DFT results

one-shot HSE06 on r2SCAN+rVV10 orbitals and geometries run on freestanding HfO2 membrane with (101) faces and 6 cation layers, derived from the tetragonal P42/nmc polymorph, planes indexed in a 3.6 Å × 3.6 Å × 5.2 Å cell, no surface passivation, 1 substitutional Ba (Hf site, 2nd cation layer) and 1 vacant O site per 45 Å² cell (remark: not checked against measurements; the doped film is only metastable) finished: solution energy (taking up rock-salt BaO and giving off monoclinic HfO2) = -0.110 eV per Ba